Computed values

[r2SCAN+rVV10 with HSE06 band edges] Fe2B(001) contact to Ba3SiO5(001) (remark: this method failed a lab check: a barrier's change between two metals on one substrate): ΦBn = 3.07 eV, ΦBp = 1.87 eV
[r2SCAN+rVV10] YB2(10-11)/monoclinic MoO2(010) junction: work of separation per unit area = 2.38 J/m^2, minimum distance across the interface d_min = 1.44 Å, interfacial contact potential = -2.78 eV
[r2SCAN+rVV10 with HSE06 band edges] InGaSb2(001) [zincblende (100)] with an AcOBr(001) overlayer: valence band offset ΔEv (positive if lower in InGaSb2) = -3.21 eV, conduction band offset ΔEc (positive if lower in InGaSb2) = 1.86 eV
[r2SCAN+rVV10] BeAl2O4(100)/Pb2O3(10-1) junction: work of separation per unit area = 1.78 J/m^2, minimum distance across the interface d_min = 1.78 Å, interfacial dipole = 0.53 eV
[r2SCAN meta-GGA] amorphous HfO2 covered by largely disordered HfZn (remark: a learned potential made the glass; this method failed its lab check): effective work function of the metal on the dielectric = 3.618 eV
[r2SCAN+rVV10 with HSE06 band edges] P63/mmc C(0001) on I41/amd ZrSiO4(100) (remark: this method failed a lab check: a barrier's change between two metals on one substrate): ΦBn = 2.02 eV, ΦBp = 4.47 eV
[dielectric-dependent PBE0] amorphous Lu0.9Ti0.1O1.55 on GaN (remark: a learned potential made the glass): calculated gate dielectric bandgap = 5.665 eV
[r2SCAN with HSE06 band edges] Ir on SiGe(001): ΦBn = 0.84 eV, ΦBp = 0.20 eV
[HSE06 with r2SCAN's spin-orbit shift] MoTeS/Mo0.75W0.25Te2 bilayer: calculated Eg(Mo0.75W0.25Te2) = 1.328 eV, calculated Eg(MoTeS) = 1.490 eV
[r2SCAN meta-GGA] Y3Si5 on Ga2AsP(001): interfacial energy σ = -0.15 J/m^2
[r2SCAN meta-GGA] amorphous HfO2 covered by crystalline W3Ti, with 7 interfacial O atoms per nm² (remark: a learned potential made the glass): Φm,vac (separated metal slab) = 5.376 eV, unrelaxed work of separation = 2.679 J/m^2
[r2SCAN meta-GGA] Cu on c-BN(001): interfacial energy σ = 4.92 J/m^2
[r2SCAN+rVV10 with HSE06 band edges] SrTe(100) with a Na2O(111) overlayer: valence band offset ΔEv (positive if lower in SrTe) = -1.47 eV, conduction band offset ΔEc (positive if lower in SrTe) = -0.07 eV
[r2SCAN+rVV10 with HSE06 band edges] P4/mmm MnAl(001) on P63/mmc BaAgP(10-10) (remark: this method failed a lab check: a barrier's change between two metals on one substrate): ΦBn = 0.38 eV, ΦBp = 0.36 eV
[r2SCAN meta-GGA] interfacial tellurium impurity on silicon lattice sites, PtSi(110) on Si(111), incorporated dose: 1.3x10^14 at/cm2 (remark: an idealized interface; this method failed its lab check): interface segregation energy E_seg with respect to bulk Si = -2.06 eV, energy of segregation to the interface from within PtSi = -2.40 eV, partitioning energy (bulk PtSi minus bulk Si) = 0.33 eV, electron Schottky barrier height shift, doped minus undoped = -0.06 eV
[r2SCAN+rVV10 with HSE06 band edges] Fm-3m Pd(100) on F-43m TiPtGe(100) (remark: this method failed a lab check: a barrier's change between two metals on one substrate): ΦBn = 1.11 eV, ΦBp = 0.39 eV
[r2SCAN+rVV10 with HSE06 band edges] I41/amd Sn(110) on Fd-3m Ge(100) (remark: this method failed a lab check: a barrier's change between two metals on one substrate): ΦBn = 0.72 eV, ΦBp = -0.05 eV
[r2SCAN meta-GGA] amorphous Al2O3 covered by crystalline NbWC2, with 2 interfacial O atoms per nm² (remark: a learned potential made the glass): Φm,vac (separated metal slab) = 5.413 eV, unrelaxed work of separation = 2.141 J/m^2
[r2SCAN+rVV10 with HSE06 band edges] 1L-GeS on a Sn(100) electrode (remark: this method failed a lab check: a barrier's change between two contacts, against spectra): ΦBn = 1.077 eV, ΦBp = 1.323 eV
[r2SCAN+rVV10] interface between Ag(111) and KCl(110) (remark: this method failed a lab check: a work of adhesion's change between two substrates): interface separation energy = 0.39 J/m^2, work of adhesion Wad (at most 2γ_metal) = 0.39 J/m^2, equilibrium contact angle = 133 deg
[r2SCAN+rVV10] Pb(001) on AlN(10−10) (wurtzite structure): interfacial separation = 2.47 Å
[r2SCAN meta-GGA] largely disordered Ir3Tl on amorphous ZrO2 with 7 O/nm² between them (remark: a learned potential made the glass): Φm,vac (separated metal slab) = 4.571 eV
[a dielectric-dependent hybrid + SOC] PbTiO3/Sr0.5Pb0.5HfO3 heterojunction (substrate: KTaO3(001)) (remark: this method failed a lab check: barrier for electrons): conduction band offset ΔEc (positive if lower in PbTiO3) = 1.126 eV
[r2SCAN+rVV10] AlB2(10-11)/orthorhombic BaTiO3(100) junction: minimum distance across the interface d_min = 1.52 Å, interfacial dipole = 0.22 eV